Computed values

Formula; Space group; Method; Volume-normalized absorption cross section of a small nanosphere in water (400–700 nm) [μm²/μm³]; Volume-normalized absorption cross section of a small nanosphere in water (700–1350 nm) [μm²/μm³]
tetragonal RuW8; I4/mmm; r2SCAN; 11; 4.6
tetragonal Ru4TaTi3; I4/mmm; r2SCAN; 6.4; 3.8
orthorhombic Sn2Zn3Ru2; Pnma; r2SCAN; 11; 5.9
monoclinic GaAuIrLa2; P21/m; r2SCAN; 17; 6.2
Y3Mg3Pt2Ga; P-62m; r2SCAN; 20; 5.5
tetragonal WNb4Si3; I4/mcm; r2SCAN; 12; 3.9
trigonal BiSn6Ba2; P-3m1; r2SCAN; 15; 3.9
tetragonal Ga3Ru4Ta; I4/mmm; r2SCAN; 8.3; 6.6
orthorhombic ZnCu5Pd2; Pbam; r2SCAN; 21; 3.2
tetragonal TiP2; P4/nmm; r2SCAN; 8.9; 3.3
V2W3; P-1; r2SCAN; 11; 4.3
orthorhombic Nb5Hf; Cmmm; r2SCAN; 16; 3.2